[PBEsol] Sc₂BiS in R-3m, rhombohedral: elastic Debye temperature = 294.8 K
[r2SCAN] TiIr₂ in Cmmm, orthorhombic: density of states within about 0.2 eV of the Fermi level = 0.570 states/eV per atom, shear modulus (Hill average) = 141.3 GPa, Young's modulus (Hill average) = 364.1 GPa, Poisson's ratio (Hill average) = 0.289, longitudinal speed of sound in a polycrystal = 5.370 km/s, transverse speed of sound in a polycrystal = 2.928 km/s
[PBEsol] NaAgCdSeS in P3m1, trigonal, under uniaxial strain of +1.5% in the [1-100] direction: energy relative to the unstrained cell = 0.624 meV/atom, uniaxial stress, positive in tension = 0.710 GPa
[OFR2] Pt₅Cu in P4/mmm, tetragonal: formation energy = -0.05 eV/atom
[GFN1-xTB (tight binding)] WMoSSe3 in Pm, +1.6% uniaxial strain along [010], other dimensions held (remark: doubtful: it relaxed to a cell whose proportions differ from the given one's by over 8%): hole mass (harmonic mean over directions) = 1.043 m_e, energy relative to the unstrained cell = 2.311 meV/atom, uniaxial stress, positive in tension = 2.412 GPa
[r2SCAN] LaSrO₂Br in I4mm, tetragonal: formation energy = -3.24 eV/atom
[HSE06+D3] H3Se2 in P1 (remark: doubtful: two programs disagree under rev-vdW-DF2): lattice constant a = 4.467 Å
[r2SCAN+D3(BJ)] TaNb₂MoS₈ in P-6m2, hexagonal, under uniaxial strain of +3% in the [1-100] direction: volume = 19.4 Å³/atom
[MACE-MPA-0 (machine-learned potential)] CoPd2Ge4 in C2/m: shear modulus (Hill average) = 41.15 GPa, Young's modulus (Hill average) = 109.3 GPa, Poisson's ratio (Hill average) = 0.328, longitudinal speed of sound in a polycrystal = 4.420 km/s, transverse speed of sound in a polycrystal = 2.238 km/s, elastic Debye temperature = 295.0 K
[PET-MAD-S 1.6 (machine-learned potential)] Ta3Al2S6 in R32: bulk modulus = 67 GPa
[MACE-MPA-0 (machine-learned potential)] TaLi₅Zn₄ in P4/mmm, tetragonal: formation energy = -0.02 eV/atom
[MS0] Ca₆MoW₃O₁₈ in R3, rhombohedral: computed band gap = 3.41 eV
[PBEsol] Sc₃Sb₂Te in C2/m, monoclinic, Immm configuration (remark: doubtful: it relaxed to a cell whose proportions differ from the given one's by over 8%): density of states within about 0.4 eV of the Fermi level = 0.435 states/eV per atom
[AK13] C14H24Si2 in C2/m, at 1 GPa (remark: doubtful): mean electron effective mass = 4.43 m_e
[PET-OMat-S+D3(BJ) (machine-learned potential)] La₈As₄Sb₃P in I4/mmm, tetragonal, under uniaxial strain of +3% in the [001] direction: volume = 31.1 Å³/atom
[PBEsol] Li₂BaCrO₄ in I-42m, tetragonal, parallel spin configuration: volume = 12.7 Å³/atom
[MACE-MPA-0 (machine-learned potential)] TiNbPd₄ in C2/m, monoclinic: volume = 15.8 Å³/atom
[PBEsol] Mg₃P₂O₈ in Cmce, orthorhombic, ε_biax = -2% in the (001) plane: energy relative to the unstrained cell = 6.981 meV/atom, mean in-plane stress, positive in tension = -5.542 GPa
[rev-vdW-DF2] W₂Mo₂Se₃Te₅ in P3m1, trigonal, -4.5% biaxial (0001) strain at constant perpendicular cell length (remark: doubtful: the gap is so narrow that the bands may be inverted): hole mass (harmonic mean over directions) = 0.495 m_e
[PET-OMat-S (machine-learned potential)] HfZrTa₂N₄ in R3m, rhombohedral: volume = 11.3 Å³/atom
[HSE06] K₂HgSiTe₄ in I-42m, tetragonal, +1.5% [001] uniaxial strain, lateral dimensions fixed: mean distance to the nearest neighbour = 2.851 Å, shortest distance from K to its first shell of neighbours = 3.613 Å, longest distance from K to its first shell of neighbours = 3.871 Å
[r2SCAN-L] Sr₂CaO₂I₂ in C2/m, monoclinic (remark: doubtful): mean electron effective mass = 0.56 m_e
[PBEsol] Ba₅Ga₅Sn in P-6m2, hexagonal, ε_biax = -1.2% in the (0001) plane: computed band gap = 0.00 eV
[r2SCAN] CdI3 in C2, +2.4% biaxial strain in the (100) plane, other dimensions held: computed band gap = 2.21 eV
[HSE06] half-Heusler YNiSb, +1.6% biaxial (001) strain at constant perpendicular cell length: computed smallest direct gap = 1.420 eV
[LAK] SrMgSn₂Se₄ in Cmmm, orthorhombic: volume = 27.7 Å³/atom
[HSE06] CaAg₆Ga₂ in P4/mmm, tetragonal: bulk modulus = 72 GPa
[HSE06+D3(BJ)] CdAsI in P2₁/m, monoclinic, ε_biax = +3% in the (001) plane: density of states within about 0.2 eV of the Fermi level = 0.137 states/eV per atom
[HSE06] LiScHf₂O₆ in R3, rhombohedral: computed band gap = 6.43 eV
[HSE06] LaNdBiO₂ in P4/mmm, tetragonal: largest spin moment on one atom = 2.825 μB
[PBEsol] LiZrCoSi in F-43m, cubic, same cell size and shape as LiZrIrSi: mean distance to the nearest neighbour = 2.665 Å, mean distance from the Co site to its 8 nearest neighbours = 2.665 Å
[HSE06] BiAlCl6 in R-3: computed band gap = 4.20 eV